We ran DD-PBE0 on HSE06 geometries on Mg substituting for Si in 4H-SiC (4H polytype, charge -1, spin 1/2, on the quasi-cubic site of Si, about Cs symmetry, nucleus: C with 4 Si at 1.88 to 1.89 Å, 2.97 Å from the atom with the most spin, mean of 2 alike) and found that its isotropic HFCC for ¹³C is 2.25 MHz, its axial component b of the carbon-13 hyperfine tensor (A∥ = a + 2b) is 1.69 MHz and its integrated spin magnetization in the atom's Voronoi volume is 0.013 electrons.
We ran r2SCAN on HSE06 geometries on Mg at a substitutional site in diamond (C) (charge 0, spin 1, about C3v symmetry, nucleus: C with 4 C at 1.53 to 1.55 Å, 2.3 Å from the atom with the most spin, mean of 9 alike) (remark: in a test radical the isotropic part was over 25% off the all-electron value) and found that its isotropic HFCC for ¹³C is 14.3 MHz and its axial component b of the carbon-13 hyperfine tensor (A∥ = a + 2b) is 2.59 MHz.